[r2SCAN + T-matrix and Boltzmann transport] cubic BAs (space group F-43m), interstitial C, charge +1, 1 unpaired electron, no free-carrier scattering, 1e20 defects/cm³ (remark: this method missed its lab check on dopants that give free carriers; leaves out scattering by the defect's spin or reorientation): kL (T = 300 K, boundary scattering length 20 nm) = 19.1 W/(m K), kL (T = 300 K, boundary scattering length 100 nm) = 50.8 W/(m K), kL (T = 300 K, boundary scattering length 1000 nm) = 95.6 W/(m K)
[PBEsol (partly with r2SCAN force constants) + T-matrix and Boltzmann transport] alpha-Al2O3 (space group R-3c), N on O's site, neutral, 1 unpaired electron, averaged over directions (remark: the same calculation in r2SCAN missed its lab check; leaves out scattering by the defect's spin or reorientation): κL at 300 K with 1 × 10¹⁷ defects/cm³ = 36.5 W/(m K), κph (T = 300 K, n_def = 1 × 10¹⁸ cm⁻³) = 36.4 W/(m K), κ_lat(300 K) at a defect concentration of 1×10¹⁹ cm⁻³ = 36.3 W/(m K), lattice thermal conductivity κL (300 K, 1e20 defects/cm³) = 35.3 W/(m K), phonon heat conductivity for 1 × 10²¹ defects per cubic centimeter at 300 K = 29.3 W/(m K)
[r2SCAN + T-matrix and Boltzmann transport] wurtzite AlN (space group P6_3mc, no. 186), W incorporated on the Al sublattice, 1 × 10^20 defects per cm^3, each with charge +1 and 2 unpaired electrons, no scattering by free carriers, mean over crystal directions (remark: this method missed its lab check on dopants that give free carriers; the defect's scattering is probably a little low; leaves out scattering by the defect's spin or reorientation): kL (T = 300 K, boundary scattering length 20 nm) = 28.5 W/(m K), kL (T = 300 K, boundary scattering length 100 nm) = 56.7 W/(m K), kL (T = 300 K, boundary scattering length 1000 nm) = 80.3 W/(m K)
[HSE06 (partly with r2SCAN force constants) + T-matrix and Boltzmann transport] beta-Si3N4, La incorporated on the Si sublattice, charge state -1, off-site La (interstitial–vacancy-like), free-carrier scattering neglected, defect concentration 1×10²⁰ cm⁻³ (remark: the same calculation in r2SCAN missed its lab check on dopants that give free carriers; the defect's scattering is probably a little low; this method makes the pure crystal's conductivity far too high): lattice thermal conductivity perpendicular to the c axis at 300 K = 45.5 W/(m K), lattice contribution to the thermal conductivity in the c direction at 300 K = 73.6 W/(m K)